formula & space group & system & method & theoretical energy band gap [eV] & lab value \\
\hline
alpha-quartz GeO$_2$ & #152 & applied [1$\bar{1}$00]–[11$\bar{2}$0] shear of +4.5% & GW (G0W0@r²SCAN) & 6.5 & unstrained GeO2 (hexagonal, quartz type, P3121): band gap 6.6 eV \\
VAg & P4/nmm & on the lattice of TiAg & HSE & 0.0 & - \\